HSE06 predicts that Mg on B's site next to interstitial H in h-BN in P63/mmc (at the measured lattice, charge +1, spin 1/2, about C1 symmetry, nucleus: N with 3 B at 1.44 to 1.45 Å, 2.42 Å from the atom with the most spin) has a principal ¹⁴N hyperfine value (smallest in size) of 3.70 MHz, a principal ¹⁴N hyperfine value (middle in size) of 3.96 MHz, a principal ¹⁴N hyperfine value (largest in size) of 11.0 MHz and a core-polarization part of the isotropic ¹⁴N hyperfine coupling of -2.26 MHz.
HSE06 gives a substitutional Au impurity at the Al site (Au_Al) in wurtzite AlN (charge 0, spin 1, about C1 symmetry, nucleus: N with 3 Al at 1.83 to 1.88 Å and 1 Au at 2.12 Å, 2.12 Å from the atom with the most spin) a principal ¹⁴N hyperfine value (smallest in size) of 0.69 MHz, a principal ¹⁴N hyperfine value (middle in size) of -1.26 MHz, a principal ¹⁴N hyperfine value (largest in size) of 13.1 MHz and a core-polarization part of the isotropic ¹⁴N hyperfine coupling of -5.24 MHz.
HSE06 predicts that C on O's site next to N on O's site in monoclinic ZrO2 in P21/c (charge 0, spin 1/2, on the O site with 4 Zr at a mean 2.21 Å and the O site with 3 Zr at a mean 2.09 Å, about C1 symmetry, nucleus: N with 1 C at 1.41 Å and 3 Zr at 2.11 to 2.56 Å, part of the defect and with the most spin) (remark: this charge is never the stable one) has a principal ¹⁴N hyperfine value (smallest in size) of -2.74 MHz, a principal ¹⁴N hyperfine value (middle in size) of -3.48 MHz, a principal ¹⁴N hyperfine value (largest in size) of 50.9 MHz and a core-polarization part of the isotropic ¹⁴N hyperfine coupling of -18.1 MHz.
HSE06 predicts that the Mg-Hf pair (Mg_Si–Hf_Si) in beta-Si3N4 (charge -1, spin 1/2, about Cs symmetry, nucleus: N with 1 Si at 1.69 Å, 1 Hf at 1.98 Å and 1 Mg at 2.01 Å, with the most spin) has a principal ¹⁴N hyperfine value (smallest in size) of -16.0 MHz, a principal ¹⁴N hyperfine value (middle in size) of -16.9 MHz, a principal ¹⁴N hyperfine value (largest in size) of 87.7 MHz and a core-polarization part of the isotropic ¹⁴N hyperfine coupling of -34.4 MHz.